Crystal & Space group & Case & Functional & DOS within ~0.2 eV of EF [states/eV per atom] & Spin polarisation near the Fermi level [%] & Largest on-site spin moment [μ_B] \\
\hline
hexagonal Ni3Fe & #194 & (0001) surface, slab thickness = 8.0 Å & SCAN+rVV10 & 0.633 & -54.80 & 3.211 \\